With r2SCAN+rVV10, we obtain for monoclinic Cs3Tl5 in C2/c a plasma frequency along the direction where it is highest of 1.92 eV and a ratio of the highest to the intermediate plasma energy ħω_p of 2.9.

With r2SCAN+rVV10, we obtain for hexagonal As3K2Mo3 in P-6m2 a plasma frequency along the direction where it is highest of 2.65 eV and a ratio of the highest to the intermediate plasma energy ħω_p of 3.7.

Calculations on tetragonal CCoLu in P4_2/mmc with r2SCAN+rVV10 yield a plasma frequency along the direction where it is highest of 2.89 eV and a ratio of the highest to the intermediate plasma energy ħω_p of 1.0.

Calculations on ScHfI6 in R3 with r2SCAN+rVV10 yield a plasma frequency along the direction where it is highest of 1.15 eV and a ratio of the highest to the intermediate plasma energy ħω_p of 1.0.

Calculations on orthorhombic AuITe2 in Pmma with r2SCAN+rVV10 yield a plasma frequency along the direction where it is highest of 1.48 eV and a ratio of the highest to the intermediate plasma energy ħω_p of 1.1.

Calculations on Ac3ZrSb3Te2 in P63/mcm with r2SCAN+rVV10 yield a plasma frequency along the direction where it is highest of 0.86 eV and a ratio of the highest to the intermediate plasma energy ħω_p of 1.0.

Calculations on orthorhombic B2Ir2La in Fddd with r2SCAN+rVV10 yield a plasma frequency along the direction where it is highest of 4.50 eV and a ratio of the highest to the intermediate plasma energy ħω_p of 1.3.

Calculations on hexagonal B4Ir3Pr2Rh3 in P6/mmm with r2SCAN+rVV10 yield a plasma frequency along the direction where it is highest of 6.48 eV and a ratio of the highest to the intermediate plasma energy ħω_p of 2.3.

With r2SCAN+rVV10, we obtain for tetragonal B4NdOs4 in P4_2/n a plasma frequency along the direction where it is highest of 2.12 eV and a ratio of the highest to the intermediate plasma energy ħω_p of 1.1.

Calculations on hexagonal As3BaTc3 in P6_3/m with r2SCAN+rVV10 yield a plasma frequency along the direction where it is highest of 3.76 eV and a ratio of the highest to the intermediate plasma energy ħω_p of 2.4.

With r2SCAN+rVV10, we obtain for YAgHg in Pmmm a plasma frequency along the direction where it is highest of 4.83 eV and a ratio of the highest to the intermediate plasma energy ħω_p of 1.3.

Calculations on NaLaRhH6 in P42/mmc with r2SCAN+rVV10 yield a plasma frequency along the direction where it is highest of 3.17 eV and a ratio of the highest to the intermediate plasma energy ħω_p of 3.7.

Calculations on tetragonal Sb2SiV4 in I4/mcm with r2SCAN+rVV10 yield a plasma frequency along the direction where it is highest of 2.35 eV and a ratio of the highest to the intermediate plasma energy ħω_p of 1.5.

With r2SCAN+rVV10, we obtain for orthorhombic Ca2InN in Cmcm a plasma frequency along the direction where it is highest of 3.96 eV and a ratio of the highest to the intermediate plasma energy ħω_p of 1.4.

Calculations on tetragonal CIrLu in P4/mmm with r2SCAN+rVV10 yield a plasma frequency along the direction where it is highest of 9.96 eV and a ratio of the highest to the intermediate plasma energy ħω_p of 2.4.

Calculations on orthorhombic B2Li2Rh3 in Pbam with r2SCAN+rVV10 yield a plasma frequency along the direction where it is highest of 4.31 eV and a ratio of the highest to the intermediate plasma energy ħω_p of 1.2.

Calculations on orthorhombic BrTe2W in Pmmn with r2SCAN+rVV10 yield a plasma frequency along the direction where it is highest of 4.19 eV and a ratio of the highest to the intermediate plasma energy ħω_p of 2.0.

With r2SCAN+rVV10, we obtain for tetragonal B4Ir2NdOs2 in P-4 a plasma frequency along the direction where it is highest of 3.78 eV and a ratio of the highest to the intermediate plasma energy ħω_p of 3.1.

With r2SCAN+rVV10, we obtain for Zr5RuSb2 in I4/mcm a plasma frequency along the direction where it is highest of 2.76 eV and a ratio of the highest to the intermediate plasma energy ħω_p of 1.2.

With r2SCAN+rVV10, we obtain for monoclinic ordered Ta0.5Nb0.5Se3 in P2_1/m a plasma frequency along the direction where it is highest of 1.75 eV and a ratio of the highest to the intermediate plasma energy ħω_p of 2.0.

Calculations on monoclinic Br2Ge3La3 in C2/m with r2SCAN+rVV10 yield a plasma frequency along the direction where it is highest of 2.77 eV and a ratio of the highest to the intermediate plasma energy ħω_p of 2.2.

With r2SCAN+rVV10, we obtain for orthorhombic AlHf3N in Cmcm a plasma frequency along the direction where it is highest of 5.67 eV and a ratio of the highest to the intermediate plasma energy ħω_p of 1.7.

Calculations on monoclinic Ac3B2La3N7 in Cm with r2SCAN+rVV10 yield a plasma frequency along the direction where it is highest of 2.38 eV and a ratio of the highest to the intermediate plasma energy ħω_p of 1.6.

Calculations on monoclinic ordered Li3Ge0.5Si0.5 in P2_1/m with r2SCAN+rVV10 yield a plasma frequency along the direction where it is highest of 4.35 eV and a ratio of the highest to the intermediate plasma energy ħω_p of 2.5.

With r2SCAN+rVV10, we obtain for monoclinic tantalum trisulfide (TaS3) in P2_1/m a plasma frequency along the direction where it is highest of 8.15 eV and a ratio of the highest to the intermediate plasma energy ħω_p of 2.4.

With r2SCAN+rVV10, we obtain for TiP-type ZrAs in P63/mmc a plasma frequency along the direction where it is highest of 3.23 eV and a ratio of the highest to the intermediate plasma energy ħω_p of 1.0.

Calculations on RbMo3O9 in P6/mmm with r2SCAN+rVV10 yield a plasma frequency along the direction where it is highest of 4.64 eV and a ratio of the highest to the intermediate plasma energy ħω_p of 1.6.

With r2SCAN+rVV10, we obtain for monoclinic CsTa3Te3 in P2_1/m a plasma frequency along the direction where it is highest of 3.47 eV and a ratio of the highest to the intermediate plasma energy ħω_p of 4.2.

Calculations on tetragonal NPdZr3 in I4/mcm with r2SCAN+rVV10 yield a plasma frequency along the direction where it is highest of 3.68 eV and a ratio of the highest to the intermediate plasma energy ħω_p of 1.4.

Calculations on monoclinic BaSi7 in C2/m with r2SCAN+rVV10 yield a plasma frequency along the direction where it is highest of 5.38 eV and a ratio of the highest to the intermediate plasma energy ħω_p of 1.6.

With r2SCAN+rVV10, we obtain for monoclinic PdS6V2 in C2/m a plasma frequency along the direction where it is highest of 3.42 eV and a ratio of the highest to the intermediate plasma energy ħω_p of 3.0.

With r2SCAN+rVV10, we obtain for monoclinic AgS8Ta4 in Pm a plasma frequency along the direction where it is highest of 3.19 eV and a ratio of the highest to the intermediate plasma energy ħω_p of 1.6.